Simulation summary

* beta-nickel diarsenide, r²SCAN geometry, c < a < b setting: PBEsol ballistic conductance per area (across the (111) plane) 0.537 ×10¹⁵ S/m²
* c-boron nitride, interstitial H, charge 0, spin 1/2, about C3v symmetry, nucleus: N with 4 B at 1.55 to 1.56 Å, 3.66 Å from the atom with the most spin, mean of 3 alike: r2SCAN on HSE06 geometries (remark: in a test radical the isotropic part was over 25% off the all-electron value) isotropic ¹⁴N hyperfine coupling a 9.16 MHz, axial ¹⁴N hyperfine coupling b (A∥ = a + 2b) 0.47 MHz
* tetragonal (P42/nmc) HfO2 with Gd on 12.5% of the cation sites and compensating vacancies on 3.12% of the O sites, stress-free, one quasi-random Hf28Gd4O62 cell: HSE06 (remark: not checked against measurements; the tetragonal cell is distorted, and is tetragonal only on average) shortest edge of the pseudocubic cell 5.132 Å, middle edge of the pseudocubic cell 5.133 Å, longest edge of the pseudocubic cell 5.151 Å
* gas-phase dissociation Si(NMe2)2(OEt)⁻ → Si(NMe2)(OEt) + NMe2⁻: ωB97M-V//ωB97X-D3(BJ) (remark: not checked against measurements) dissociation energy at 0 K 2.52 eV
* Rh(111) surface under thermal ALD of Rh with RhH(PF3)4, O3 and H2 supplied in turn, doses: 10 Pa for 2 s then 100 Pa for 10 s then 100 Pa for 10 s, with 5 s purges: a mean-field microkinetic model on r2SCAN+rVV10//rev-vdW-DF2 (worse than guessing on published processes) (remark: this model missed its lab check; the slab's lower magnetic state isn't used; no growth of Rh; that may be false, as this functional puts deposition too far uphill; the precursor alone deposits more if its residues can form a compound; a gap in growth may be false, as a full layer can jam in the model) net Rh growth per cycle (400 °C) 0.12 atoms/nm²
* CCC(C)O* on Mo(110): optB88-vdW//rev-vdW-DF2 (remark: the same calculation in rev-vdW-DF2 missed its lab check) formation energy (against CH4(g), H2O(g) and H2(g)) 4.44 eV
* fluorinated rutile SnO2(110) (4.7 terminal F/nm², 4.7 bridging F/nm²) after replacement of 2.3 O/nm² with 2 F each, removal of one surface atom as SnF4(g), 1.29 nm² supercell: HSE06//r2SCAN+rVV10 (remark: not checked against measurements; a rebuilt layer, which a real surface needn't reach; an upper bound; sensitive to the slab's thickness) removal energy (at the easiest site found, with any ligands taken from the surface) 1.61 eV
* 4-formula-unit SrTiO3 perovskite supercell with 3 Ba substituted for Sr, lowest arrangement found, (110) film clamped to the lattice of SrRuO3, space group Pmm2, pseudocubic axes a ≤ b, single domain at 0 K and fixed strain: PBEsol (remark: the same calculation in r2SCAN+rVV10 missed its lab check; for one orientation of the dopants; the cell is polar, so this may be a frozen ferroelectric's response; omits the quantum motion that keeps real SrTiO3 non-polar) mean static permittivity 123, static permittivity normal to the film 51.3, static permittivity along a 60.3, static permittivity along b 60.3, static permittivity along c 249
* free pair of neutral neon and iron atoms, lowest-lying state found, measured from the free-atom dissociation limit: scalar-relativistic Hartree-Fock (remark: not checked against measurements) interaction energy (2.8 Å apart) 0.215 eV
* amorphous In-Ga-Zn-O (In:Ga:Zn = 1:1:4), Zn atom (neighbours O at 1.90, 1.92, 1.94 and 2.12 Å; nearest metal Zn at 2.66 Å; 3.96 Å from the defect) at interstitial H (charge 0; as H on metal; nearest metals Zn at 1.7 Å, Zn at 2.0 Å, Zn at 3.0 Å, Zn at 3.2 Å and In at 3.3 Å): LAK on r2SCAN geometries (remark: a learned potential made the glass; the structure isn't a minimum in HSE06; the isotropic part lacks core polarization; this form is never the stable one in HSE06) isotropic ⁶⁷Zn hyperfine coupling -8.6 MHz, principal ⁶⁷Zn hyperfine value (smallest in size) -7.4 MHz, principal ⁶⁷Zn hyperfine value (middle in size) -7.9 MHz, principal ⁶⁷Zn hyperfine value (largest in size) -10.5 MHz
* mono-H-terminated Si(111), one H per top-layer Si, etch step (*Si)Ge(OH)3 → *Si(OH) + Ge(OH)2(g) (Ge(OH)2 leaving), 1.15 nm² supercell: rev-vdW-DF2//r2SCAN+rVV10 (remark: r2SCAN+rVV10 missed its lab check on barriers) activation barrier 0.92 eV, reverse barrier (from the adsorbed products) 1.10 eV
* surface reaction SiClOCH3_ads → CH3O_ads + SiCl_ads on NbSi2(10-12), Si termination: rev-vdW-DF2 (remark: the barrier may be too low, as DFT didn't follow the whole path) O-Si distance in the transition state (breaking bond) 2.09 Å, magnitude of the transition state's imaginary frequency (rigid slab) 56 cm-1, net Bader charge on the adsorbate in the transition state -0.74 e, zero-point correction to the forward barrier -0.03 eV
* SiH3SiH2_ad → SiH3_ad + SiH2_ad on ZrSi2(021) (Si-term., c < a < b): harmonic transition-state theory on RPBE//rev-vdW-DF2 log10 of the forward rate constant in s⁻¹ (200 °C) 7.6, log10 of the forward rate constant in s⁻¹ (300 °C) 8.5, log10 of the forward rate constant in s⁻¹ (400 °C) 9.2, log10 of the backward rate constant in s⁻¹ (300 °C, per site at unit coverages) 2.6
* one Y atom on free-standing monolayer 1H-MoS2 with two S vacancies, one in each face and as close as they can be: r2SCAN+rVV10 (remark: not checked against measurements) barrier to pass through the sheet from where it lands 5.01 eV
* wurtzite GaN in P63mc, Ge on Ga's site next to interstitial H, in its lowest form at each charge: HSE06 (remark: the pair may not be bound; not checked against measurements) transition level above the valence band top at a hydrostatic volume change of -1.5% (+2/0) 2.222 eV, transition level above the valence band top at a hydrostatic volume change of +1.5% (+2/0) 2.311 eV, transition level above the valence band top at -2% biaxial strain in the (001) plane (+2/0) 2.107 eV, transition level above the valence band top at +2% biaxial strain in the (001) plane (+2/0) 2.272 eV, transition level above the valence band top at -1% strain under uniaxial stress along [100] in the most favourable orientation (+2/0) 2.201 eV, transition level above the valence band top at +1% strain under uniaxial stress along [100] in the most favourable orientation (+2/0) 2.249 eV
* SiH(ads) layer on NiSi(010) (Ni/Si-term., b < a < c), supercell area of 1.16 nm²: optB88-vdW//rev-vdW-DF2 (remark: not checked against measurements; a forced packing, past saturation) mean formation energy per adsorbate (14.7 per nm², against SiH4(g) and H2(g)) -0.08 eV
* an isolated pair of neutral B and Ga atoms, lowest electronic state found, relative to the separate atoms: scalar-relativistic CCSD(T) (remark: not checked against measurements) interaction energy (0.1 Å apart) 10847.8 eV, interaction energy (0.125 Å apart) 7528.3 eV, interaction energy (0.15 Å apart) 5448.7 eV, interaction energy (0.2 Å apart) 3090.2 eV, interaction energy (0.25 Å apart) 1906.1 eV, interaction energy (0.3 Å apart) 1263.0 eV
* Si3N4 with an overlayer of SiO2, mean line of the regular N atoms inside the amorphous Si3N4 in a stack: PBEsol ΔSCF on HSE06 geometries (remark: one small model of the interface) core-level N 1s binding energy (from the valence band maximum of amorphous Si3N4, calibrated to one measured line) 396.85 eV
* TS for the gas-phase reaction of C6H5NH2 with Si(NH2)(OSiH3)3 to give NH3 and Si(OSiH3)3(NHC6H5), singlet path; second reactant: a molecular model of an amino group on oxide; surface modeled: silicon oxynitride: ωB97X-D3(BJ) magnitude of the imaginary frequency 1302 cm-1, total Hirshfeld charge on the first reactant's atoms 0.22 e
* the reaction cyclo[CH(O)CH2CH2CHCHCH2CH2CH]* + O* → cyclo[C(O)CH2CH2CHCHCH2CH2CH]* + OH* on Cu(111): harmonic transition-state theory on rev-vdW-DF2 (remark: this method missed its lab check on barriers) log10 of the forward rate constant in s⁻¹ (200 °C, per site at unit coverages) 5.6, log10 of the forward rate constant in s⁻¹ (300 °C, per site at unit coverages) 7.0, log10 of the forward rate constant in s⁻¹ (400 °C, per site at unit coverages) 8.0, log10 of the backward rate constant in s⁻¹ (300 °C, per site at unit coverages) -1.8
* alpha-aluminium oxide in R-3c, Ga substituting for Al, charge 0, atom: Al with 6 O at 1.85 to 1.97 Å, 3.5 Å from the defect: HSE06 ΔSCF on r2SCAN geometries (remark: such values missed their lab check, which had only other elements) core-level Al 2p binding-energy shift (relative to the perfect crystal) -0.04 eV
* the gas-phase ligand exchange MoO2(acac)2 + AlH3 → MoH(O)2(acac) + AlH2(acac), acac: acetylacetonate: ωB97X-D3(BJ) Mo-H distance (new bond in the first product) 1.70 Å, Mo-H Mayer bond order (new bond in the first product) 0.92, Hirshfeld charge on the Mo in the first product 0.86 e, Al-O distance (new bond in the second product) 1.84 Å, Al-O Mayer bond order (new bond in the second product) 1.38, Hirshfeld charge on the Al in the second product 0.41 e
* reaction [Zr(OH)2(H2O)6]²⁺ + NH3 ⇌ [Zr(NH3)(OH)2(H2O)5]²⁺ + H2O in aqueous solution: ωB97M-V/SMD//B3LYP-D4 with no outer waters (remark: not checked against measurements, and ωB97M-V/SMD's mean absolute error on binding constants is 8.1 log units) log10 of the equilibrium constant at 25 °C 2.8, standard Gibbs energy of reaction at 25 °C -15.9 kJ/mol
* δ-Ni2Si(010) with a flat, clean surface, p(1×1) cell: r2SCAN + Boltzmann transport (remark: this method missed its lab check on pure metals) diffuseness 1 - p of electron scattering (share of drift momentum lost, 0 if specular) 0.296, added resistivity times thickness per surface of a thick film (averaged over current directions) 6.19 μΩ cm nm, added resistivity times thickness per surface of a thick film (current along [100]) 5.88 μΩ cm nm, added resistivity times thickness per surface of a thick film (current along [001]) 6.51 μΩ cm nm, diffuseness 1 - p of electron scattering (share of drift momentum lost, 0 if specular) (before relaxation) 0.327, added resistivity times thickness per surface of a thick film (if it were fully diffuse) 20.95 μΩ cm nm
* interstitial H near the interface of Si4O5N2 on Si(001), 5.5 Å into the Si from interface 1, bonded to 2 Si at charge +1, bonded to 1 Si at charge -1, Fermi level at the VBM of Si, against H2 molecules: HISS (remark: one site in one model; its depth differs with its charge; not checked against measurements) formation energy (charge -1) 2.75 eV
* elementary step AlHF2* + * → AlF2* + H* on Al3Ti(110) with Al termination: harmonic transition-state theory on RPBE//rev-vdW-DF2 log10 of the forward rate constant in s⁻¹ (200 °C) 10.2, log10 of the forward rate constant in s⁻¹ (300 °C) 10.8, log10 of the forward rate constant in s⁻¹ (400 °C) 11.2, log10 of the backward rate constant in s⁻¹ (300 °C, per site at unit coverages) 11.0, log10 of the reaction probability per collision from the gas (300 °C) 0.0
* non-crystalline SiO2 carrying 4.1 Si-CH3 terminations per nm² of surface, O atom (in a molecule with no bond to the surface; bonded to H and P; donating an H bond to O; one of 2 alike) of intact adsorbed BuPO3H2, coverage = 0.69/nm2: r2SCAN on r2SCAN+rVV10 geometries (remark: one small patch, and a learned potential made the glass) Bader charge of O (ground state) -1.43 e, Bader charge of O (with the core hole, counting its charge) -0.86 e, adsorbate's gain of Bader electrons with the core hole (which overstates the charge transfer) 0.09, range of the initial-state O 1s shifts over the like atoms (highest less lowest) 0.07 eV
* amorphous InGaZnO4, O atom (bonded to 2 Ga and 2 Zn; 2.75 Å from the defect) at an O vacancy holding two H (charge +2; as one H on metal and a hydroxyl; the missing O was bonded to 2 Ga and 1 Zn; nearest metals Ga at 2.0 Å, Zn at 2.1 Å, Ga at 2.5 Å, Ga at 3.1 Å and In at 3.4 Å): r2SCAN (remark: not checked against measurements; a learned potential made the glass; without the cell's charged background, about 0.2 eV higher per unit of positive charge; with the core hole its sign may differ) initial-state O 1s binding-energy shift (relative to its element's mean in the defect-free film) 1.08 eV, initial-state O 1s binding-energy shift (relative to the same atom without the defect) 0.48 eV
* gas-phase reaction [CuCl]2 → 2 CuCl: ωB97M(2)//PBE0-D3(BJ) (remark: not checked against measurements) dissociation enthalpy at 298 K 224.7 kJ/mol
* β-gallia in C2/m, O self-interstitial neighboring Al substituting for Ga, global-minimum configuration found for each charge state: r2SCAN (remark: not checked against measurements) relaxation volume (charge -2, Fermi level at the valence band top) 6.4 Å³, relaxation volume (charge -2, Fermi level at the conduction band bottom) -8.1 Å³, slope of the formation energy with tensile biaxial strain in the (001) plane (charge -2, Fermi level at the valence band top) -40 meV/%, slope of the formation energy with tensile strain under uniaxial stress along [100] (charge -2, Fermi level at the valence band top) 110 meV/%
* FeSi-type ruthenium monosilicide in P213, P substituting for Si: r2SCAN with HSE06 band edges + a hydrogenic model with r2SCAN's band mass (remark: an unsure finite-size correction; spin-orbit coupling matters here, and is left out; a level near a band edge may be too shallow; this method missed its lab check) transition level above valence band (+1/0) 0.73 eV, transition level below conduction band (+1/0) 0.01 eV
* InP (indium(III) phosphide) in F-43m, one-dimensional strain normal to (100), laterally clamped: r2SCAN (remark: on a coarse k-mesh that may miss the band edges) band gap (at r2SCAN's highest stress) 0.00 eV